First-principles data

We ran r2SCAN on an O atom (bonded to 1 In, 1 Ga and 1 Zn; 3.37 Å from the defect) at an O vacancy holding one H (charge -1; as H on metal; the missing O was bonded to 1 Ga and 2 Zn; nearest metals Ga at 1.6 Å, Zn at 2.4 Å, Zn at 2.8 Å, Zn at 3.3 Å and Ga at 3.3 Å) in a-InGaZnO4 (low density, 5.53 g/cc) (remark: not checked against measurements; a learned potential made the glass; metals trap two of the electrons, and in HSE06 such forms are almost never as stable as charge +1; without the cell's charged background, about 0.2 eV higher per unit of positive charge; with the core hole its sign may differ) and found that its initial-state chemical shift of the O 1s binding energy from its mean in the defect-free film is 0.12 eV and its initial-state contribution to the O 1s binding energy shift, referenced to the same atom with no defect present is 0.25 eV.